DFT results

We ran r2SCAN on monoclinic Sc<sub>5</sub>InN<sub>6</sub> [P2/m] and found that its lattice constant a is 5.557 Å, its lattice constant b is 3.213 Å and its lattice constant c is 7.848 Å.

We ran HSE06 on a neutral Pd monovacancy (6-fold site) in trigonal MgZrPd [P31m] (27-atom cell) and found that its density of states within about 0.4 eV of the Fermi level is 0.642 states/eV per atom.

We ran DSH on substitutional Hf on the W site in tetragonal tungstia [P4/nmm] (25% Hf) and found that its theoretical widest gap near the Fermi level is 2.037 eV, its theoretical gap between filled and empty levels is 0.894 eV, its net spin moment of the cell is 2 μB and its largest spin moment on one atom is 1.153 μB. Experimentally, undoped WO3 (phase not stated) has a band gap of 2.7 eV (indirect, approximate).

We ran HSE06+D3(BJ) on substitutional P on the S site (next to 1 Pd and 2 Sn) in monoclinic PdSnS<sub>4</sub> [C2/m] (1 in 36) (remark: doubtful) and found that its net spin moment of the cell is 1 μB.